Q: What does DFT-r2SCAN give for an O atom (bonded to 2 In and 1 Zn at 1.96 to 2.11 Å) in InGaZnO4 (amorphous, quench rate = 3 K/ps) (defect-free, melt-quenched sample 8) (remark: such values missed their lab check; a learned potential made the glass; the sign means little, as η is near 1)?
A: The ¹⁷O quadrupole coupling constant (C_Q) is 4.78 MHz and the asymmetry parameter of the nuclear quadrupole interaction is 0.94.

Task: estimate the r²SCAN+rVV10 result for 3-hexyne adsorbed on non-crystalline SiO2 with 4.1 surface OH groups per square nanometer (in-plane cell area 1.45 nm²) (remark: one patch of a glass that a learned potential made; the slab has a lower form).
Answer: nearest-neighbor distance from the molecule's C to surface H 2.14 Å and q_Bader of the adsorbed molecule 0.08 e